Calculated properties

Formula	Symmetry	Case	Functional	Remark	Result
Ga vacancy near the interface of coherently strained Al0.5Ga0.5N on GaN(0001)	-	6.0-Å depth in Al0.5Ga0.5N relative to interface 2, where Al0.5Ga0.5N meets the (000-1) N-face of GaN, 4 bonds to N	TASK	one site in one model; one charge is only metastable; the defect moves or rebonds away from this site; includes a wider rearrangement of the stack; not converged with the cell's size; the same calculation in HSE06 missed its lab check	Fermi level position above the GaN VBM where the stable charge state changes between +4 and +3 -0.77 eV
gas-phase reaction Pt(CH3)2(CO)2 + HCl → Pt(CH3)Cl(CO)2 + CH4	-	-	ωB97M-V//ωB97X-D3(BJ)	this method missed its lab check on transition metals' reaction enthalpies	enthalpy change from reactants to products at 298 K -100.7 kJ mol⁻¹; Gibbs free energy of reaction at 100 °C and 1 bar -98.1 kJ mol⁻¹; Gibbs free energy of reaction at 200 °C and 1 bar -97.2 kJ mol⁻¹; Gibbs free energy of reaction at 300 °C and 1 bar -96.2 kJ mol⁻¹; Gibbs free energy of reaction at 400 °C and 1 bar -95.0 kJ mol⁻¹
Ti in place of Si in the a-SiO2 stack between Ru(0001) electrodes, with an added 1.1 O/nm²	-	at interface 1, 2.6 Å from the electrode's outer plane, bonded to 4 O, 10.5×10¹³ per cm²	DFT (r2SCAN)	one site in one model; another form of the defect shifts it differently; only its sign was checked against measurements	shift in electron barrier height (positive if the EWF increases) 0.24 eV
gaseous B(allyl)Cl2	-	name: (allyl)dichloroborane	PBE0-D3(BJ)//ωB97X-D3(BJ)	not checked against measurements	vertical ionization potential 9.61 eV; adiabatic ionisation energy 9.13 eV; EA_adiab 0.52 eV; vertical detachment energy (VDE) of the anion 2.70 eV
amorphous In-Ga-Zn oxide (In:Ga:Zn = 5:1:3)	-	O atom (bonded to 3 In and 1 Zn at 2.07 to 2.22 Å), defect-free, quenched sample 4	HSE06 on r2SCAN geometries	such values missed their lab check; a learned potential made the glass	¹⁷O quadrupolar coupling constant C_Q -2.39 MHz
quartz (SiO2)	P3_221, #154	substitutional C impurity at the Si site, lowest-energy configuration for each charge state	DD-r2SCAN	not checked against measurements	(+/0) charge transition level above the VBM 2.63 eV; d(ET − EV)/dp, +1/0 level -101 meV/GPa; pressure coefficient of the energy separation from the (+1/0) level up to the CBM 230 meV/GPa
β-Si3N4(0001) slab carrying 6.0 OH and 6.0 NH surface groups per nm²	-	reaction O-H* + RuCpEt(CO)2 → O-RuEt(CO)2* + CpH (RuCpEt(CO)2 = dicarbonyl(cyclopentadienyl)(ethyl)ruthenium), at a gas pressure of 10 Pa, in a 1.50 nm² simulation cell	transition-state theory on ωB97M-V//r2SCAN+rVV10	r2SCAN+rVV10 missed its lab check on sticking probabilities; the slab has a lower form; with estimated vibrations	log10 of the site-normalized net reaction rate in s⁻¹ at 150 °C, with competing channels neglected -16.0; log10 of the site-normalized net reaction rate in s⁻¹ at 250 °C, with competing channels neglected -12.9; log10 of the site-normalized net reaction rate in s⁻¹ at 350 °C, with competing channels neglected -10.9; log10 of the site-normalized net reaction rate in s⁻¹ at 450 °C, with competing channels neglected -9.5
bare Co(0001) slab	-	S atom (in CH3S; bonded to C, and to 3 Co of the surface) of reacted MeSH (split into CH3S (on Co) and H (on Co)), coverage 1.19 × 10¹⁴ cm⁻²	r2SCAN on r2SCAN+rVV10 geometries	other products may be lower	net Bader charge of the sulfur atom in the ground state -0.46 e; q_Bader(S) with the core hole (hole charge included) -0.41 e; Bader electrons gained by the adsorbate upon core-hole creation (overestimates the charge transfer) 0.81
4H-SiC	-	defect pair of H at an interstitial site and a substitutional Cl impurity at the C site, 4H polytype, charge +1, spin 1/2, on the quasi-cubic site of C, about C1 symmetry, nucleus: C with 4 Si at 1.83 to 1.90 Å, 1.83 Å from the atom with the most spin	hybrid DFT (HSE06)	-	¹³C isotropic hyperfine parameter a_iso 32.2 MHz; b(¹³C) (where A∥ = a + 2b) 1.81 MHz; local spin population from Voronoi analysis 0.031 electrons; integrated s spin density inside the atomic PAW sphere 0.004 electrons; p-projected spin magnetization within the atom's PAW sphere 0.003 electrons
Si-I	-	defect pair of Ni at an interstitial site and Al at a substitutional site, lowest-energy configuration for each charge state	hybrid DFT (HSE06)	-	algebraically smallest eigenvalue of Pij, the elastic dipole tensor, in the 0 charge state (positive if the crystal expands) 3.9 eV; second-largest principal component of the elastic dipole tensor for charge state 0 (positive if the defect expands the lattice) 7.9 eV; P1 in the 0 charge state (elastic dipole principal values ordered P1 ≥ P2 ≥ P3, positive for dilatation of the crystal) 10.0 eV
a free-standing (001) film of 2 cation layers cut from polar orthorhombic (Pca21) HfO2	-	polar axis c, with 2 H2O taken up on each face and 1 × (H⁺ taken off on the positive face and H⁺ added on the negative face) per 26 Å² cell	r2SCAN+rVV10	not checked against measurements	cation sublattice layer spacing L1–L2 (L1 at the positive face of the polarization P) 2.500 angstrom
amorphous In-Zn mixed oxide with a molar In-to-Zn ratio of 5:1	-	In atom (bonded to 5 O; 2.70 Å from the defect) at interstitial H (charge -1; as H on metal; nearest metals In at 2.0 Å, In at 2.0 Å, In at 2.7 Å, In at 3.1 Å and In at 3.2 Å)	DFT (r2SCAN)	such values missed their lab check, which had only other elements; a learned potential made the glass; usually not the lowest form at this charge; includes a lasting rearrangement of the glass; the sign means little, as η is near 1	¹¹⁵In quadrupolar coupling constant C_Q 255 MHz; η (EFG) 0.97
Si–N bond-breaking step in wet etching of silicon nitride by aqueous H3PO4 (SiH-NH at one corner of a Si4(NH)6 cage cluster, H at the others)	-	direct mechanism with no adduct intermediate, 3 additional explicit waters, etchant concentration 1 mol/L	r2SCAN-D4/SMD//B3LYP-D4	this method missed its lab check	G(reactant complex) − G(separated reactants) at 25 °C -10.8 kJ mol⁻¹; free energy of activation for Si–O bond formation with Si–N bond cleavage and 3 hydrogen transfers at 25 °C, measured from the isolated reactants -5.1 kJ mol⁻¹; Gibbs free energy change from the separated reactants to the product complex at 25 °C -128.6 kJ mol⁻¹
Si–H bond oxidation in SiF3-H by aqueous HO2⁻	-	explicit solvation by 3 extra waters, 1 molar etchant, oxidation in more than one elementary step	LC-ωPBE-D3(BJ)/SMD//B3LYP-D4	this method missed its lab check	activation free energy at 25 °C (largest rise from the reactants or any earlier minimum, on or off the pathway) 107.2 kJ mol⁻¹; log10(k_Eyring/s⁻¹) per bond at 25 °C with 1 mol/L etchant -6.0
IrSi	Pnma, #62	native Si interstitial	RPBE	not checked against measurements; the perfect crystal would probably distort at 0 K; the crystal distorts easily, so it may depend on the cell; may not be converged with the cell's size	effective E_f of the defect in stoichiometric material at 300 °C 2.89 eV
C at the (20-21)[1-210] symmetric tilt grain boundary of hcp Ru	-	replacing ruthenium 1.9 Å from the grain-boundary plane, one solute atom for every 0.72 nm²	DFT (r2SCAN)	this method missed its lab check	ΔE_seg from a bulk Ru interstitial site (negative = attractive) 0.23 eV
gaseous ZrH	-	name: zirconium monohydride	binary-encounter-Bethe (BEB) theory on Hartree-Fock orbitals with an ωB97M-V threshold	not checked against measurements; Hartree-Fock's electronic state may differ from DFT's; a ground state's spin is unsure	ionization rate constant Kiz for Maxwellian electrons at Te = 2 eV 1.8e-15 m³/s; ionization rate constant Kiz for Maxwellian electrons at Te = 3 eV 7.6e-15 m³/s; ionization rate constant Kiz for Maxwellian electrons at Te = 5 eV 2.8e-14 m³/s; ionization rate constant Kiz for Maxwellian electrons at Te = 10 eV 8.8e-14 m³/s
free pair of neutral fluorine and cesium atoms	-	energies in the center-of-mass system, classical scattering by the repulsive branch of the lowest state identified	scalar-relativistic ωB97M-V	not checked against measurements	momentum-transfer cross section at 100 eV 3.28 Å²; momentum-transfer cross section at 300 eV 2.04 Å²; momentum-transfer cross section at 1000 eV 1.00 Å²; momentum-transfer cross section at 3000 eV 0.464 Å²
S-Al2CuMg	-	structure optimized with r2SCAN, axes chosen so that b > c > a	DFT (r2SCAN)	-	specific Sharvin conductance, (001) plane 0.672 ×10¹⁵ S/m²; specific Sharvin conductance, (100) plane 0.620 ×10¹⁵ S/m²; specific Sharvin conductance, (010) plane 0.489 ×10¹⁵ S/m²; specific Sharvin conductance, (110) plane 0.616 ×10¹⁵ S/m²; specific Sharvin conductance, (101) plane 0.669 ×10¹⁵ S/m²; specific Sharvin conductance, (011) plane 0.643 ×10¹⁵ S/m²
In-Ga-Zn oxide (amorphous, 2:3:1 metal atomic ratio)	-	O atom (bonded to 2 In and 1 Ga; 3.16 Å from the defect) (the lower in shift of 2 such) at interstitial H (charge +1; as a hydroxyl; nearest metals In at 2.7 Å, In at 2.8 Å, In at 2.9 Å, In at 2.9 Å and In at 3.0 Å)	DFT (r2SCAN)	not checked against measurements; a learned potential made the glass; without the cell's charged background, about 0.2 eV higher per unit of positive charge; with the core hole its sign may differ	O 1s XPS binding energy shift (initial-state approximation) referenced to the mean of all O sites in the defect-free film -0.62 eV; initial-state O 1s core-level binding energy shift relative to the same atom in the defect-free structure 0.06 eV
c-In2O3	-	substitutional Cr impurity at the In site, Wyckoff position 24d, coordinated by 6 O at an average distance of 2.19 Å	DD-RSH-CAM	this charge state isn't settled	nearest-neighbor Cr-O distance (charge state +2) 1.83 angstrom; displacement of Cr from the lattice site in charge state +2 0.19 angstrom; nearest-neighbor Cr-O distance (charge state +1) 1.90 angstrom; displacement of Cr from the lattice site in charge state +1 0.02 angstrom; nearest-neighbor Cr-O distance (charge state 0) 2.03 angstrom; displacement of Cr from the lattice site in charge state 0 0.04 angstrom
amorphous phase of Al2SiO5	-	reaction Si-O + NH3 → Si-NH2 + H-O of one molecule with one Si-O bond, for cleavage of an individual 1.61 Å Si–O bond chosen for a low-lying transition state, target Si bearing 4 O, departing O shared by 1 Si and 1 Al, bridging angle 122°	r2SCAN+rVV10	a learned potential made the glass; other bonds change too; the attacked bond doesn't fully break	ΔZPE of reaction (vs. free molecule + bare glass) 0.15 eV
Hf3Te2	I4/mmm	r2SCAN structure	r2SCAN + SOC	without dispersion, so weakly bound layers or chains may lie too far apart	vF (Fermi-surface average) 4.96 ×10⁵ m/s
OH-terminated amorphous Al2O3 (7.2 OH nm⁻²)	-	reaction O-H* + GaMe3 → O-GaMe2* + CH4 (GaMe3 = trimethylgallium) at a full inhibitor layer of aniline (bound by aniline + OH* → C6H6N* + H2O; 4.5 per nm²), less one molecule per cell,, at a gas pressure of 10 Pa, in a 1.11 nm² simulation cell	transition-state theory on r2SCAN+rVV10	not checked against measurements; a higher saddle may lie on the way; one patch of a glass that a learned potential made; the slab has a lower form; with estimated vibrations	kB T² d ln k/dT for the reaction from the adsorbed state at 250 °C 1.18 eV; log10 A (s⁻¹), reaction from the adsorbed state, 250 °C 8.6; log10 of the rate constant from the adsorbed state in s⁻¹ at 250 °C -2.8; log10 of the rate constant of the reverse reaction in s⁻¹ at 250 °C -3.9; log10 of the reaction probability at 250 °C -10.9
IrPdB	Fdd2, #43	relaxed using the r2SCAN functional, c the shortest axis and b the longest	PBEsol + Boltzmann transport with a constant mean free path	not checked against measurements	transverse Lorentz-force magnetoresistance Δρ/ρ (mean over three axes, B × MFP = 100 T nm) 1.7 %; transverse Lorentz-force magnetoresistance Δρ/ρ (mean over three axes, B × MFP = 1000 T nm) 49 %; longitudinal orbital MR ratio [ρ(B) − ρ(0)]/ρ(0) at Bℓ = 100 T nm, three-axis mean 0.98 %; longitudinal orbital MR ratio [ρ(B) − ρ(0)]/ρ(0) at Bℓ = 1000 T nm, three-axis mean 22 %
In-Ga-Zn oxide (amorphous, 2:1:2 metal atomic ratio)	-	O atom (of those within 4 Å) whose 1s level changes most at an O vacancy holding one H (charge -1; with two electrons trapped on metals)	LAK ΔSCF on r2SCAN geometries	not checked against measurements; a learned potential made the glass; most sites may ionize in a larger cell; some sites aren't minima in HSE06; some sites include a lasting rearrangement of the glass; most sites are probably less stable than at charge +1	O 1s ΔBE spread (1σ over 10 sites) 0.55 eV
the gas-phase dissociative ionization e⁻ + HfO → Hf + O⁺ + 2 e⁻	-	-	B2GP-PLYP-D3(BJ)//ωB97X-D3(BJ)	not checked against measurements; includes a large, rough spin-orbit shift; an atom's spin-orbit lowering may be too small	thermodynamic energy threshold E_thr at 0 K 22.13 eV
Ge (Fd-3m) doped with 0.781 at.% substitutional In (3.4×10²⁰ cm⁻³)	-	periodic neutral impurities, r2SCAN lattice of the undoped host, spin-orbit coupling neglected, conduction band minimum taken at the L point	LAK on r2SCAN geometries	the same calculation in HSE06 missed its lab check	computed Eg(charged) − Eg(neutral) for the undoped host with as many holes in jellium 0.002 eV; upward shift of the absorption onset energy (pristine host, same hole density, uniform neutralising background) 0.408 eV; conductivity effective mass of the undoped host with an equal hole concentration in jellium 0.279 m_0; bare plasma frequency ωp of the pristine host at equal hole density in a uniform neutralising background 1.30 eV
an isolated pair of neutral Ne and Mg atoms	-	lowest electronic state found, classical scattering by the repulsive part of the potential, by centre-of-mass energy	scalar-relativistic MP2	not checked against measurements	momentum-transfer cross section at 100 eV 2.27 Å²; momentum-transfer cross section at 300 eV 1.16 Å²; momentum-transfer cross section at 1000 eV 0.465 Å²; momentum-transfer cross section at 3000 eV 0.185 Å²
the gas-phase dissociation WCl5(SMe)⁺ (rearranged) → WCl4(SMe)⁺ + Cl	-	-	ωB97M-V//ωB97X-D3(BJ)	not checked against measurements	ΔE of dissociation at 0 K 1.69 eV
the reaction AlH3Cl* → AlH2Cl* + H* on Mo(110)	-	-	r2SCAN+rVV10//rev-vdW-DF2	the same calculation in rev-vdW-DF2 missed its lab check; a bond is so stretched that an adsorbate may be little more than its pieces; the program warned about an electronic state; the barrier may be too low, as DFT didn't follow the whole path	transition-state energy relative to the adsorbed reactant 0.42 eV
the gas-phase dissociation Si(NMe2)(OMe)2⁻ → Si(OMe)2 + NMe2⁻	-	-	ωB97M-V//ωB97X-D3(BJ)	not checked against measurements	ΔE of dissociation at 0 K 2.68 eV